Computed values

formula & space group & system & functional & remark & result \\
\hline
antipolar Pbca phase of HfO$_2$ with 6.25% Ce substitution on the cation sublattice & - & stress-free, one quasi-random Hf30Ce2O64 cell & DFT (PBEsol) & - & min(a$_{pc}$, b$_{pc}$, c$_{pc}$) 5.022 Å; intermediate pseudocubic lattice constant 5.073 Å; largest of the three pseudocubic cell lengths 5.235 Å \\
clean (111) surface of iridium & - & surface Ir atom (bonded to 9 Ir, and to I and Ti of the adsorbate; 0.1 Å above the adsorbate-free surface's top heavy atom; one of 2 alike) beside reacted TiI4 (split into I2Ti (on Ir) and 2 × I (on Ir)), coverage 0.98 per nm² & PBEsol ΔSCF on r2SCAN+rVV10 geometries & its lab check passed, but had no case like this; other products may be lower & iridium 4f7/2 electron binding energy below the Fermi level after calibration against a single experimental peak 60.50 eV; XPS chemical shift of Ir 4f7/2 from the substrate component -0.31 eV \\
SrAu$_3$In$_3$ & Pmmn & r2SCAN structure, axes a < b < c & PBEsol + Boltzmann transport with a constant mean free path & the same calculation in r2SCAN missed its lab check & apparent Hall density at T = 295 K based on the magnitude of the average R$_H$ 5.14 ×10²² cm⁻³; Hall mobility per nm of mean free path at 295 K 0.687 cm2/V·s \\
BaPd2As2 & I4/mmm & r2SCAN structure & HSE06 + Boltzmann transport with a constant mean free path & the same calculation in r2SCAN missed its lab check; a component's sign depends on the scattering that is assumed; so anisotropic that a polycrystal's value can lie far from the mean & ordinary low-field Hall coefficient R$_H$ for B ∥ a at 295 K (negative for electrons) 0.823 ×10⁻¹⁰ m³/C; low-field ordinary Hall coefficient R$_H$ at 295 K for B ∥ c 1.39 ×10⁻¹⁰ m³/C; directional mean of the ordinary Hall coefficient for ω$_{cτ}$ ≪ 1 at 295 K (R$_H$ < 0 for electrons) 1.01 ×10⁻¹⁰ m³/C \\
SiH$_4$ on clean Si(111)-(2×2) with adatoms and rest atoms & - & coverage 0.65 per nm², intact & RPA@PBEsol//r2SCAN+rVV10 & not checked against measurements & energy of adsorption, negative when adsorption is favorable -0.18 eV \\
monoclinic (P21/c) HfO2 with Lu on 12.5% of the cation sites and compensating vacancies on 3.12% of the O sites & - & stress-free, one quasi-random Hf28Lu4O62 cell & DFT-LDA & not checked against measurements & mean optical dielectric constant 4.84 \\
amorphous SiO2 with 4.1 OH per nm² & - & reaction Ru(PhEt)(Et-chd) → Ru(PhEt)* + Et-chd (Ru(PhEt)(Et-chd) = (1-ethyl-1,4-cyclohexadiene)(ethylbenzene)ruthenium) at a full inhibitor layer of trimethoxy(propyl)silane (bound by Si(nPr)(OMe)3 + H* → SiC5H13O2* + CH4O; 2.8 per nm²), 1.45 nm² cell & HSE06-D3(BJ)//r2SCAN+rVV10 & not checked against measurements; from a constrained structure, not a true saddle; one patch of a glass that a learned potential made; the slab has a lower form & ΔE$_{TS}$ (vs. separated reactants) 5.51 eV; ΔE$_{TS}$ = E$_{TS}$(with inhibitor) − E$_{TS}$(without inhibitor), best site on each surface 5.15 eV \\
gaseous CH3CHF & - & name: 1-fluoroethyl radical & CCSD(T)//ωB97X-D3(BJ) & - & adiabatic IE 7.89 eV; adiabatic electron affinity 0.09 eV \\
bare ruthenium(0001) & - & reaction [C5HF6O2]* + HfCl4 → Cl* + [C5HF6O2]HfCl3* at a full inhibitor layer of hexafluoroacetylacetone (enol) (bound by Hhfac → C5HO2F6* + ½ H2; 2.5 per nm²), 1.57 nm² cell, gas at 10 Pa & transition-state theory on rev-vdW-DF2//r2SCAN+rVV10 & not checked against measurements; from a constrained structure, not a true saddle; the product can fall back, so it assumes a further step that takes 1 s; the top may be a constrained point on the way into the layer; with estimated vibrations & log10(r$_{net}$ / s⁻¹) per site at 150 °C, competing reactions neglected -12.3; log10(r$_{net}$ / s⁻¹) per site at 250 °C, competing reactions neglected -12.5; log10(r$_{net}$ / s⁻¹) per site at 350 °C, competing reactions neglected -12.5 \\
second intermediate in the aqueous cleavage of the Si-O bond of Si(OH)3-OB(OH)2 (a cluster model of borosilicate glass) by water & - & 3 further explicit waters, in pure water, associative path; at this point: adduct & ωB97M-V/SMD//B3LYP-D4 & - & Wiberg bond index of the Si–O bond to the leaving group 0.52; IAO partial charge of the central Si 1.88 e; IAO charge q(O) of the leaving atom -0.87 e \\
gas-phase ion-pair formation e⁻ + BMe(NMe2)2 → B(NMe2)2⁺ + CH3⁻ + e⁻ & - & - & r2SCAN-D4//ωB97X-D3(BJ) & not checked against measurements & thermochemical threshold at 0 K 9.13 eV \\
gas-phase reaction AlHMe2 + NH3 → AlMe2(NH2) + H2 & - & - & PBE0-D3(BJ) & - & absolute wavenumber of the transition state's imaginary normal mode 1244 cm-1; d(N-H) of the breaking bond in the transition state 1.390 Å; d(Al-H) of the breaking bond in the transition state 1.829 Å; d‡(H···H), forming bond 1.012 Å; length of the incipient Al-N bond at the first-order saddle point 1.910 Å \\
TiO$_2$:Al,P (rutile, 1 Al_Ti + 1 P_Ti in 16 f.u.) & - & lowest arrangement found, stress-free, space group P1, the ideal rutile cell's axes a ≤ b, single domain at 0 K and fixed strain & DFT-LDA & the same calculation in r2SCAN+rVV10 missed its lab check; the rutile cell can't hold a distortion that may lower it; the cell is polar, so this may be a frozen ferroelectric's response; undoped rutile TiO2 comes out much too soft & isotropic average of the static dielectric tensor 106; static relative permittivity along the a axis 92.3; b-axis static dielectric constant 91.9; c-axis static κ 133 \\
2H-WSe$_2$ & - & H$_{i}$–N$_{Se}$ complex, 2H polytype, at the measured lattice, charge 0, C3v symmetry, local vibrational mode: the 2nd highest of 5, a bend or wag of H across its bond to N, 2-fold degenerate & r2SCAN meta-GGA & - & deuterium isotopic shift Δν in the harmonic approximation (D substituted for the defect H) -217.9 cm-1; harmonic isotopic frequency ratio ω_H/ω$_D$ (D substituted for the H atom of the defect) 1.316; isotopic shift in harmonic frequency on replacing the defect's ¹⁴N with ¹⁵N -2.7 cm-1 \\
non-crystalline In-Zn oxide of metal composition In:Zn = 1:1 & - & Zn atom (neighbours O at 1.97, 1.97, 2.03 and 2.09 Å; H at 1.82 Å; nearest metal In at 2.90 Å; 1.82 Å from the defect) at interstitial H (charge 0; as H on metal; nearest metals Zn at 1.8 Å, Zn at 1.8 Å, Zn at 2.9 Å, Zn at 3.1 Å and In at 3.6 Å) & HSE06 on r2SCAN geometries & a learned potential made the glass; the isotropic part lacks core polarization; this form is never the stable one in HSE06 & isotropic ⁶⁷Zn hyperfine coupling constant -48.3 MHz; zinc-67 principal hyperfine parameter A of smallest magnitude -35.0 MHz; intermediate-magnitude ⁶⁷Zn A-tensor principal component -52.7 MHz; ⁶⁷Zn hyperfine principal value (largest in magnitude) -57.1 MHz \\
Mo(110) slab with a p(2×1) array of O adatoms in threefold-coordinated hollows (½ monolayer) & - & C atom (bonded to 3 H and Si; one of 2 alike) of intact adsorbed SiMe2(NMe2)2, coverage 0.89 per nm² & r2SCAN on r2SCAN+rVV10 geometries & the hole is probably overscreened in this small cell & final-state partial charge on C from Bader analysis, including the charge of the core hole -1.37 e; increase in the adsorbate's Bader electron population with the core hole (an overestimate of the charge transfer) 0.35 \\